dissociative electron capture by gaseous ZnH2 to give ZnH⁻ and atomic hydrogen
functional: CCSD(T)//ωB97X-D3(BJ)
remark: not checked against measurements
thermodynamic threshold (T = 0 K): 2.53 eV

rutile-structured TiO2, (001) film clamped to the lattice of SnO2, space group I-4, the ideal rutile cell's axes a ≤ b, single domain at 0 K and fixed strain
functional: r²SCAN+rVV10 with PBEsol's Born charges and ε∞
remark: this method missed its lab check; undoped rutile TiO2 comes out much too soft
mean static relative permittivity: 119
static dielectric constant εs normal to the film plane: 165
static εr (E ∥ a): 95.6
static relative permittivity along the b axis: 95.6
static εr along c: 165